[optB88-vdW] MoSSe in P63mc: bulk modulus = 53 GPa
[PBEsol] wurtzite BP in P6₃mc: bulk modulus = 170 GPa; vs experiment: BP (F-43m): bulk modulus = 172 GPa
[RPBE+D3] GaP, same cell size and shape as GaAs: bulk modulus = 45 GPa; vs experiment: unstrained GaP (zincblende, F-43m): bulk modulus = 88.7 GPa
[PBE] trigonal ZnCd₂S₃ in P3m1: bulk modulus = 57 GPa
[PET-MAD-S 1.6 (machine-learned potential)] tetragonal BiAgNa₂Sb₂ in P4̄m2 (remark: doubtful: it relaxed to a cell whose proportions differ from the given one's by over 8%): bulk modulus = 24 GPa
[MACE-MPA-0 (machine-learned potential)] orthorhombic Co₂MnB in Pnma: bulk modulus = 179 GPa
[PET-OMAD-S (machine-learned potential)] tetragonal TiZnCu₂S₄ in I4̄2m: bulk modulus = 86 GPa
[SevenNet-0 (machine-learned potential)] rhombohedral TaLi₂SbO₆ in R3̄: bulk modulus = 138 GPa